Cu6YO8Cl in Fm-3m, #225; r²SCAN; single-crystal elastic constant C11 220 GPa; single-crystal elastic constant C12 126 GPa; single-crystal elastic constant C44 60.7 GPa
Zn3BaAs3 in Pm-3n, #223; r²SCAN; interband imaginary permittivity ε″ at 0.5 eV 6.7; interband imaginary permittivity ε″ at 0.75 eV 15; interband imaginary permittivity ε″ at 1 eV 11; interband imaginary permittivity ε″ at 1.25 eV 4.3; interband imaginary permittivity ε″ at 1.5 eV 2.1; interband imaginary permittivity ε″ at 2 eV 2.9
SrNiPdSb2 in P4/nmm; r²SCAN; interband imaginary permittivity ε″ at 0.5 eV 67; interband imaginary permittivity ε″ at 0.75 eV 39; interband imaginary permittivity ε″ at 1 eV 26; interband imaginary permittivity ε″ at 1.25 eV 14; interband imaginary permittivity ε″ at 1.5 eV 11; interband imaginary permittivity ε″ at 2 eV 7.2
Tl5BrCl5 in C2/m, #12; r2SCAN+rVV10; shortest Tl–Cl bond length 2.94 Å; shortest Tl–Br bond length 3.05 Å
CsRbIn2Cl8 in I-4; r2SCAN+rVV10; Cs 5p orbital occupancy per atom 6.0; centre of gravity of the occupied Cs 5p states with respect to the top of the valence band -5.38 eV; Rb 4p orbital occupancy per atom 6.0; centre of gravity of the occupied Rb 4p states with respect to the top of the valence band -8.10 eV; In 5s orbital occupancy per atom 0.8; centre of gravity of the occupied In 5s states with respect to the top of the valence band -5.78 eV
ordered Rb0.5Li0.5GaBr4 in R-3, #148; HSE; calculated energy band gap 4.79 eV
FeCuSr2O6 in Fm-3m, #225; HSE; calculated energy band gap 0.09 eV
BaCuMnTe3 in Cmcm; r2SCAN+rVV10 (remark: metallic, and in good metals electrons carry most of the heat); Pugh's ductility index (B/G) 2.93; vl 3.11 km/s; shear sound velocity 1.51 km/s; mean sound speed 1.69 km/s; Debye temperature θD 166 K; theoretical minimum κL 0.37 W/(m·K)